crystal, symmetry, system, method, energy of formation [eV]
CsLiMgS2, C2/m, "neutral S vacancy (5-fold site), 30-atom cell, from the pure elements", DFT (PBEsol), 4.27